According to rev-vdW-DF2, H2(ads) on Ir(211) (remark: some starts fell apart, so it may be short-lived) has a zero-point energy change on adsorption of 0.03 eV, a net Bader charge on the adsorbate of -0.01 e, a work function change on adsorption (one adsorbate per 1.09 nm²) of -0.02 eV and a highest harmonic wavenumber of the adsorbate of 4258 cm-1.
According to scalar-relativistic r2SCAN, an isolated pair of neutral V and Te atoms (lowest electronic state found) has an energy of the next electron configuration found above the lowest (1.2 Å apart) of 0.72 eV, an energy of the next electron configuration found above the lowest (1.3 Å apart) of 0.28 eV, an energy of the next electron configuration found above the lowest (1.4 Å apart) of 0.05 eV, an energy of the next electron configuration found above the lowest (1.5 Å apart) of 0.33 eV, an energy of the next electron configuration found above the lowest (1.6 Å apart) of 0.82 eV and an energy of the next electron configuration found above the lowest (1.8 Å apart) of 0.39 eV.
According to r2SCAN+rVV10 with HSE06 band edges, a H_i center in rhombohedral InSe (remark: a lower state may be missing) has a transition level above valence band (+1/-1) of 0.74 eV and a transition level below conduction band (+1/-1) of 0.42 eV.
According to harmonic transition-state theory on optB88-vdW//rev-vdW-DF2, the bond scission of adsorbed SiCl(CH3)2 that gives Si(CH3)2* and Cl* on cobalt (0001) (remark: the same calculation in rev-vdW-DF2 missed its lab check on barriers) has a log10 of the forward rate constant in s⁻¹ (200 °C) of 11.8, a log10 of the forward rate constant in s⁻¹ (300 °C) of 11.9, a log10 of the forward rate constant in s⁻¹ (400 °C) of 12.0 and a log10 of the backward rate constant in s⁻¹ (300 °C, per site at unit coverages) of 8.7.
At the HSE06 on r2SCAN geometries level, an O atom (bonded to 1 In and 2 Ga at 1.84 to 2.18 Å) in amorphous InGaZnO4 cooled from the melt at 3 K/ps (pristine structure from quench run 3) (remark: such values missed their lab check; a learned potential made the glass) shows a quadrupole coupling C_Q of ¹⁷O of 5.65 MHz.
According to harmonic transition-state theory on r2SCAN+rVV10//rev-vdW-DF2, the reaction Ti(NH2)Cl* → TiCl* + NH2* on N/Ti-terminated TiN(100) (remark: the same calculation in rev-vdW-DF2 missed its lab check on barriers) has a log10 of the forward rate constant in s⁻¹ (200 °C) of -8.0, a log10 of the forward rate constant in s⁻¹ (300 °C) of -4.4, a log10 of the forward rate constant in s⁻¹ (400 °C) of -1.8 and a log10 of the backward rate constant in s⁻¹ (300 °C, per site at unit coverages) of 10.8.
According to GGA-PBEsol, a 2-atom Cu cluster on Si0.5Ge0.5(100)-(2×1), with one H on each dimer atom (lowest form found, unreacted with the surface) (remark: the same calculation in r2SCAN+rVV10 missed its lab check; an atom lies within the surface; includes the cost of raising sunken adatoms to the surface; rests on an intact structure that is metastable against reacting with the surface) has a binding energy per atom against isolated adatoms (positive if bound) of 0.28 eV and an energy to detach one atom as an isolated adatom of 0.56 eV.
At the scalar-relativistic r2SCAN level, a single gas-phase pair of neutral Li and Cu atoms (unrestricted formalism, lowest electronic state obtained) shows an expectation value of S² (0.07 Å apart) of 2.00, an expectation value of S² (0.1 Å apart) of 2.00, an expectation value of S² (0.125 Å apart) of 2.00, an expectation value of S² (0.15 Å apart) of 2.00, an expectation value of S² (0.2 Å apart) of 2.00 and an expectation value of S² (0.25 Å apart) of 2.00.
According to r²SCAN, polar Pca2₁ Hf0.5Zr0.5O2 containing Gd on 6.25% of cation sites together with compensating O-site vacancies on 1.56% of O sites (uniform switching with polar-spacer interchange, (111) film, ε_biax = +1%, one quasirandom Hf15Zr15Gd2O63 cell) (remark: the same calculation in r2SCAN+rVV10 missed its lab check; real films switch at far lower fields) has an intrinsic coercive field from the path's steepest slope (forward) of 9.4 MV/cm and an intrinsic coercive field from the path's steepest slope (backward) of 6.6 MV/cm.
According to r2SCAN+rVV10, the band of the O-H stretch of OH bonded to three Al (7 modes per cell) on hydroxylated alpha-Al2O3 (0001) carrying 5.1 × 10¹⁴ terminal and 5.1 × 10¹⁴ bridging OH per cm² (cell area 1.4 nm²) (remark: not checked against measurements) has an infrared intensity (per cell, field normal to the surface) of 160 km/mol.
At the LDA level, wurtzite AlN with Y on 33.3% of the cation sites (stress-free, one quasi-random Al32Y16N48 cell) shows a longitudinal sound speed along c at open circuit of 7.88 km/s.
According to r2SCAN+rVV10, the band of the Si-N stretch of N bonded to two C and Si (mixed with the motion of the slab's own bonds; one mode per cell) at the reacting site after the step Si-H* + Hf(NEtMe)4 → Si-NEtMe* + HfH(NEtMe)3 on Si(100)-(2×1), with one H on each dimer atom (1.2 nm² cell) (remark: the product may have lower forms) has a harmonic wavenumber of 686 cm-1 and a harmonic wavenumber with D in place of H of 623 cm-1.
At the ωB97M-V//ωB97X-D3(BJ) level, gaseous SbH (name: antimony monohydride) shows a Sb 5p share of the orbital emptied by vertical ionization of 99 % and a root-mean-square radius of the orbital emptied by vertical ionization of 1.6 Å.
At the one-shot HSE06 on r2SCAN+rVV10 orbitals and geometries level, a (10-10) slab in vacuum with 6 cation layers cleaved from bulk wurtzite AlN (space group P6_3mc) (2×1 supercell, 2 NH3 adsorbed on each surface per 31 Å² cell) (remark: not checked against measurements; sensitive to the arrangement of H; the k-mesh can miss a band edge) shows an electron affinity (from the bulk band edge, mean of both faces) of 0.92 eV.
According to r²SCAN, an In atom (bonded to 5 O; 3.77 Å from the defect) at an O vacancy holding one H (charge +1; as H on metal; the missing O was bonded to 1 Ga and 3 Zn; nearest metals Zn at 1.7 Å, Zn at 1.9 Å, Zn at 2.1 Å, Ga at 2.7 Å and In at 3.5 Å) in amorphous InGaZnO_x (In/Ga/Zn molar ratio 1/2/1) (remark: not checked against measurements; a learned potential made the glass; without the cell's charged background, about 0.2 eV higher per unit of positive charge; with the core hole its sign may differ) has an initial-state In 1s binding-energy shift (relative to its element's mean in the defect-free film) of 0.04 eV and an initial-state In 1s binding-energy shift (relative to the same atom without the defect) of 0.25 eV.
According to LAK on r2SCAN geometries, an O atom (bonded to 2 Ga and 1 Zn; 2.63 Å from the defect) at interstitial H (charge +1; as a hydroxyl; nearest metals Zn at 2.3 Å, In at 2.6 Å, In at 2.8 Å, Ga at 2.8 Å and Zn at 3.3 Å) in amorphous InGaZnO_x (In/Ga/Zn molar ratio 1/1/2) (remark: such values missed their lab check; a learned potential made the glass) has a quadrupole coupling C_Q of ¹⁷O of 4.45 MHz.